DFT results

ZrV2O6 (Cm) by r²SCAN+U shifted to the HSE06 gap → refractive index for 589 nm light polarised at an angle of 18° to the b-axis 2.27, index of refraction at 589 nm for light polarized 34° from the c-axis 2.28, a-axis refractive index at 589 nm 2.45
tetragonal magnesium indium telluride (#111) by r²SCAN+rVV10 shifted to the HSE06 gap → refractive index perpendicular to the c axis at 589 nm 3.20, refractive index n$_{c}$ at 589 nm 3.30